Computed values

DFT (LDA) run on Mg-Co-Pt-Cu compound Mg2CoPtCu4 (No. 139) (remark: not the ground state; doubtful: it includes the strain energy of another functional's geometry) finished: E_f = -0.09 eV/atom